## YInS2 (yttrium indium sulfide) [#5], (001) surface
r²SCAN+rVV10 results
ionization potential (IP): 5.60 eV

## K2PdSi5S12 [#140]
DFT (r2SCAN) results
net magnetic moment μ: 0.00 μ_B/atom

## Nb2VO3 (niobium vanadium oxide) [#123]
DFT (r2SCAN) results
volume per atom: 11.9 Å³/atom

## KSc2PaS4 (potassium scandium protactinium sulfide) [#166], (01-18) surface
DFT (r2SCAN) results
WF: 2.72 eV

## LiAl5O2N4 [#26]
DFT (r2SCAN) results
shear modulus μ: 99 GPa
E-modulus: 246 GPa

## Ca3Gd9Al13Si7O44N4 [C2]
PBEsol ΔSCF results
Stokes shift of Ce(III) luminescence: 0.35 eV

## Zn4Ga7O4N7HF [#31]
HSE06+D3 results
calculated VBM–CBM gap: 2.48 eV

## RbCu3Se2 (rubidium copper selenide) [#164]
DFT (r2SCAN) results
heat of formation: -0.51 eV per atom

## Mg3IrW4O16 (magnesium iridium tungsten oxide) [#13]
r²SCAN+U results
heat of formation: -2.31 eV per atom

## cubic boron arsenide [#216], neutral point defect V_B
DFT (r2SCAN) results
E_vac (least electronegative species): 2.85 eV
ΔM_tot per vacancy: 1.19 Bohr magnetons

## BiAsO3 [#14]
hybrid DFT (HSE06) results
net magnetic moment μ: 0.00 μ_B/atom

## Sc3InO6 (scandium indium oxide) [#146], (10-14) surface
DFT (r2SCAN) results
surface energy per unit area: 1.61 J/m2

## CO2 (carbon dioxide) [#136]
a fit to the RPA's screening (on r²SCAN's bands) results
screening wavenumber: 1.42 Å⁻¹

## MgPd2As (magnesium palladium arsenide) [#62], (011) surface
DFT (r2SCAN) results
remark: perhaps lowered by a distortion
surface energy per unit area: 0.91 J/m2

## KSrRh3PtBi4 [Pm]
r²SCAN+rVV10 results
net magnetic moment μ: 0.00 μ_B/atom

## WMoC2 (tungsten molybdenum carbide) [#187]
DFT (r2SCAN) results
shear modulus μ: 275 GPa
E-modulus: 665 GPa

## AcNb4C4 (actinium niobium carbide) [#87]
DFT (r2SCAN) results
specific surface energy of the easiest face in its most favourable termination: 1.53 J/m2
work function Φ for the most stable facet and termination: 2.37 eV

## KBiO3 (potassium bismuthate) [#165]
hybrid DFT (HSE06) results
heat of formation: -1.10 eV per atom

## BaLaPd4Si4 (barium lanthanum palladium silicide) [#123], (103) surface
DFT (r2SCAN) results
WF: 3.64 eV

## Nd4Si2O7S3 [I41/amd], face: (0 0 1)
a learned potential, on slabs that it relaxed and DFT didn't results
Wulff-averaged surface energy from slabs optimized by a machine learning interatomic potential without DFT relaxation: 1.23 J/m2
relative area of the predominant {hkl} family on the equilibrium crystal shape (ECS), from MLIP-optimized slabs without DFT reoptimization: 42 %
equilibrium crystal shape (ECS) flatness (slabs relaxed by ML potential, not DFT): 1.38
Wulff shape elongation (MLIP-relaxed slabs, no DFT relaxation): 1
sphericity of the equilibrium crystal shape from slabs relaxed with a machine-learning potential rather than DFT: 0.93
{001} contribution to the surface area of the equilibrium crystal shape (ECS), from slabs optimized with an ML potential rather than DFT: 27 %

## ZrTa2Al2C2 [R-3m], (0001) surface, slab: large
the study of adsorption in BEEF-vdW (on RPBE's structures) results
BEEF-vdW ensemble spread in ΔE_ads(CO): 0.38 eV

## NaLi2Ga4SbTe6 [#1]
the study of doping limits (r²SCAN, against HSE06's band edges) results
p-type doping limit above the VBM: 0.60 eV
EC − EF at the n-type doping limit: 0.46 eV
lower of the n-type and p-type doping limits: 0.46 eV

## TaW2Ge [P4/nmm], (001) surface, sites: 1
RPA, on RPBE's structures results
adsorption energy ΔE_ads of H at the random-phase approximation (RPA) level: 0.07 eV

## LuHf2Pt3SnGeBi [#20]
DFT (r2SCAN) results
bulk modulus B: 134 GPa

## Tl2WO4 [P-1], (100) surface, another cut
r²SCAN+rVV10 results
surface energy per unit area: 0.45 J/m2

## Mg15PtO16 (magnesium platinum oxide) [#131]
r²SCAN0 results
heat of formation: -2.10 eV per atom

## SrGaThTaN3 [#63]
DFT (r2SCAN) results
heat of formation: -1.41 eV per atom

## Th2ZrN4 [Pbam]
DFT (r2SCAN) results
bulk modulus B: 185 GPa

## BiScO4 (bismuth scandium oxide) [#109]
hybrid DFT (HSE06) results
calculated VBM–CBM gap: 1.40 eV

## Ti2Fe3Zn intermetallic [#164], (11-21) surface
DFT (r2SCAN) results
surface energy per unit area: 2.08 J/m2

## LiGeO2F [#12]
r²SCAN+rVV10 results
heat of formation: -2.35 eV per atom

## Ti12Ta6Sn5C12Sb4 [#189]
DFT (r2SCAN) results
crystal density: 8.32 g/cc
formation energy with respect to competing phases: 32 meV per atom
E_coh: 6.40 eV per atom
density of states at the Fermi level: 0.48 per eV per atom